DFT results

## Hg2ZnSSe2 (Imm2)
Stillinger-Weber (force field) results
arithmetic mean of the Voigt and Reuss shear moduli: 23.84 GPa
E_VRH: 63.61 GPa
ν_H: 0.334
polycrystalline P-wave velocity: 3.641 km/s
transverse elastic wave velocity in the polycrystal: 1.818 km/s
θ_D from the mean sound velocity: 207.1 K

## Ta2Pt (I4/mcm, #140)
PET-OMat-S (machine-learned potential) results
arithmetic mean of the Voigt and Reuss shear moduli: 96.01 GPa
E_VRH: 252.7 GPa
elastic tensor component C11: 355.3 GPa
elastic tensor component C12: 199.0 GPa
elastic tensor component C13: 110.8 GPa
elastic tensor component C33: 510.5 GPa

## CdSnAsSb (I212121)
PBEsol results
arithmetic mean of the Voigt and Reuss shear moduli: 20.08 GPa
E_VRH: 52.86 GPa
ν_H: 0.316
polycrystalline P-wave velocity: 3.613 km/s
transverse elastic wave velocity in the polycrystal: 1.874 km/s
θ_D from the mean sound velocity: 198.7 K

## Ca2PbSb2 (Immm)
MACE-MPA-0 (machine-learned potential) results
arithmetic mean of the Voigt and Reuss shear moduli: 16.41 GPa
E_VRH: 42.73 GPa
ν_H: 0.302
polycrystalline P-wave velocity: 3.172 km/s
transverse elastic wave velocity in the polycrystal: 1.689 km/s
θ_D from the mean sound velocity: 179.5 K

## ordered In0.5Al0.5P0.5Sb0.5 (Pm, #6)
PET-OMat-S (machine-learned potential) results
arithmetic mean of the Voigt and Reuss shear moduli: 27.63 GPa
E_VRH: 70.58 GPa
frequency of the highest optical mode at Γ in the computed cell: 367.3 cm^-1
ν_H: 0.277
empirical-model Hv: 4.173 GPa
polycrystalline P-wave velocity: 4.527 km/s

## CsHHfF6 (P1)
PBEsol results
arithmetic mean of the Voigt and Reuss shear moduli: 4.19 GPa
E_VRH: 9.88 GPa
ν_H: 0.178
polycrystalline P-wave velocity: 1.614 km/s
transverse elastic wave velocity in the polycrystal: 1.010 km/s

## Sc3BiSe4Cl4 (Cm, #8)
MACE-MPA-0+D3(BJ) (machine-learned potential) results
arithmetic mean of the Voigt and Reuss shear moduli: 14.14 GPa
E_VRH: 35.95 GPa
frequency of the highest optical mode at Γ in the computed cell: 304.6 cm^-1
BiSeCl–ScSeCl mixing energy (P63mc endmembers as reference): 5.258 meV/atom
ν_H: 0.271

## SrMgF4 (I41/a, #88)
HSE06 results
remark: doubtful: the cell is unstable against strain in DFT
arithmetic mean of the Voigt and Reuss shear moduli: 19.36 GPa
E_VRH: 52.61 GPa
elastic tensor component C11: 101.6 GPa
elastic tensor component C12: 56.00 GPa
elastic tensor component C13: 38.43 GPa
elastic tensor component C33: 92.52 GPa

## Zr4CuGa (I422, #97)
PET-OMAD-S (machine-learned potential) results
arithmetic mean of the Voigt and Reuss shear moduli: 30.36 GPa
E_VRH: 82.73 GPa
elastic tensor component C11: 148.7 GPa
elastic tensor component C12: 67.42 GPa
elastic tensor component C13: 83.45 GPa
elastic tensor component C33: 137.6 GPa

## Ba2AuP (R3m, #160)
optB88-vdW results
arithmetic mean of the Voigt and Reuss shear moduli: 14.72 GPa
E_VRH: 38.60 GPa
elastic tensor component C11: 49.90 GPa
elastic tensor component C12: 27.53 GPa
elastic tensor component C13: 23.91 GPa

## Rh3P3I5Br (P31m, #157)
rVV10 results
arithmetic mean of the Voigt and Reuss shear moduli: 17.12 GPa
E_VRH: 45.11 GPa
elastic tensor component C11: 94.46 GPa
elastic tensor component C12: 30.81 GPa
elastic tensor component C13: 19.76 GPa
elastic tensor component C33: 56.11 GPa

## B5N3PAs (Imm2, #44)
PET-OMat-S (machine-learned potential) results
arithmetic mean of the Voigt and Reuss shear moduli: 163.7 GPa
E_VRH: 397.1 GPa
ν_H: 0.213
empirical-model Hv: 24.72 GPa
polycrystalline P-wave velocity: 10.59 km/s
transverse elastic wave velocity in the polycrystal: 6.395 km/s